Computed values

Formula  Space group  Case  Method  Result
NiSiZr  P6$_3$mc, #186  on the lattice of ZrPdSi  PBEsol  density of states within about 0.2 eV of the Fermi level 0.270 states/eV per atom
CGa$_2$V$_6$  I4/mmm, #139  -  optPBE-vdW  density of states within about 0.2 eV of the Fermi level 0.878 states/eV per atom
Ge$_2$MoNb$_2$  P4/mbm, #127  -  PBEsol  volume 16 Å³/atom
BeMg$_2$SeTe$_2$  Cm, #8  -  PET-MAD-S 1.6 (machine-learned potential)  bulk modulus 42 GPa
BaCu$_2$S$_4$Ti  I222, #23  at 4.5 GPa  HSE06  calculated band gap 1.3 eV
CoTa$_8$  I4/mmm, #139  -1% biaxial strain in the (001) plane  r2SCAN  strain normal to the (001) plane 1.108 %
Pt$_2$Si$_4$Ti$_3$  P3m1, #156  -  PET-OMat-S (machine-learned potential)  bulk modulus 121 GPa
Ga$_2$InS$_3$  C2/m, #12  -  r2SCAN+D3(BJ)  hole mass (harmonic mean over directions) 1.312 m_e
TaRuCoGa  F-43m  -  HSE03  calculated band gap 0.0 eV
Ni$_3$Pt$_4$W$_2$  C2/m, #12  -  PET-OMat-S (machine-learned potential)  formation energy -0.3 eV/atom
Cu$_2$F$_4$Li  Fd$\bar{3}$m, #227  -  LDA  density of states within about 0.4 eV of the Fermi level 0.878 states/eV per atom; spin polarisation near the Fermi level -73.69 %; largest spin moment on one atom 0.409 μB
Ga$_2$HgNiSr  P4/mmm, #123  -  r2SCAN  calculated band gap 0.0 eV